Compound & Symmetry & Theory & Li intercalation capacity [mAh/g] \\
\hline
chromium vanadate (CrVO4) & Cmmm, No. 65 & r²SCAN+U & 296 \\